Simulation summary

| formula | space group | case | theory | density of states N(E) averaged over approximately EF ± 0.4 eV [states/eV per atom] |
|---|---|---|---|---|
| rhombohedral GeSi7 | R3 | - | revPBE | 0.124 |
| orthorhombic IrRh2Al3 | Cmmm | neutral aluminum-on-iridium antisite, periodic cell with 24 atoms | r2SCAN meta-GGA | 0.296 |